DFT results

## rutile SnO₂, ruthenium incorporated on the tin sublattice, charge 0, spin 1, about D2h symmetry, nucleus: Ru with 6 O at 1.98 to 2.01 Å, part of the defect and with the most spin
PBEsol on HSE06 geometries results
remark: transition-metal guests' couplings missed their lab check; the orbital term is left out, and may be large
A_iso(¹⁰¹Ru): 56.0 MHz
dipolar hyperfine coupling T of ruthenium-101 (A∥ = a_iso + 2T): -16.4 MHz

## zinc-blende GaP [#216], ruthenium incorporated on the gallium sublattice, charge -1, spin 1, about C3v symmetry, nucleus: Ru with 4 P at 2.27 to 2.32 Å, part of the defect and with the most spin
DD-PBE0 on HSE06 geometries results
remark: transition-metal guests' couplings missed their lab check; the ground state is unsure; the orbital term is left out, and may be large
A_iso(¹⁰¹Ru): 28.6 MHz
dipolar hyperfine coupling T of ruthenium-101 (A∥ = a_iso + 2T): 16.3 MHz